[DFT (r2SCAN)] MgSnO3 (space group P-31c): magnetic moment = 0.00 μB per atom
[r²SCAN+rVV10] SrThBr6 (space group P-31c): magnetic moment = 0.00 μB per atom
[vdW-DF3-opt2] rhombohedral cadmium dichloride (CdCl2) (space group R-3m): magnetic moment = 0.00 μB per atom
[DFT (r2SCAN)] MnCo2P2 (space group I4/mmm): magnetic moment = 1.04 μB per atom